Calculated properties

crystal, symmetry, theory, remark, m_h* (harmonic average over directions) [m₀]
PbSi4O9, C2, DFT-r2SCAN, doubtful, 2.541
FrRbAg2Te2, No. 164, DFT-r2SCAN, -, 0.180
Sc2GaAlN4, No. 99, HLE17, -, 0.413
Ca4NPTe, No. 63, DFT-r2SCAN, -, 0.363
Rb3OBr, No. 221, GLLB-SC, -, 1.559
CN2OS2, No. 19, PBEsol+D3, doubtful: it relaxed to a cell whose proportions differ from the given one's by over 8%, 4.103
ZnSiN2, R3m, DFT-r2SCAN, -, 0.681
Ni2Ge3O8, No. 12, PBEsol+U, doubtful, 1.626